Simulation summary

Q: What does HSE06 (relaxed in HSE06) + transition-state theory with r2SCAN prefactors give for vacant O site in amorphous Ga–Zn oxide (Ga:Zn = 1:5) (mean over samples) (remark: a learned potential made the glass; not checked against measurements)?
A: The log10 of the defect's diffusivity in cm²/s (charge +2, at 100 °C) is -21.9, the log10 of the defect's diffusivity in cm²/s (charge +2, at 200 °C) is -17.6, the log10 of the defect's diffusivity in cm²/s (charge +2, at 300 °C) is -14.8 and the log10 of the defect's diffusivity in cm²/s (charge +2, at 400 °C) is -12.8.

Q: What does r2SCAN give for Si substituting for Mo at the coincidence interface of tetragonal MoSi2(110) with Si-terminated 3C-SiC(111) (substituting for Mo 2.8 Å from the interface plane, one antisite atom per 0.71 nm², matched at 4:9 surface cells, rotated by 0.1°, SiC strained by -2% and -2.3%) (remark: not checked against measurements; an idealized interface, with no sites tried inside the SiC)?
A: The segregation energy from a substitutional site in bulk MoSi2 (negative if bound) is -2.03 eV.

Task: estimate the PBE0-D3(BJ) result for the gas-phase reaction LaCl3(C2H4) → LaCl3 + C2H4.
Answer: shortest La-C distance to the leaving ligand in the reactant 3.063 Å, longest La-C distance to the leaving ligand in the reactant 3.067 Å, total Wiberg-Mayer bond order to the leaving ligand 0.27, Bader charge on the leaving ligand in the reactant 0.06 e and electronic dissociation energy to unrelaxed fragments 67 kJ/mol

Task: estimate the rev-vdW-DF2//r2SCAN+rVV10 result for the removal of one surface atom as NH3(g) on clean (10$\bar{1}$0) surface of GaN following HF adsorption to a coverage of 9.1 molecules/nm² (0.99 nm² cell) (remark: not checked against measurements; a rebuilt layer, which a real surface needn't reach; an upper bound).
Answer: removal energy (at the easiest site found, with any ligands taken from the surface) 1.82 eV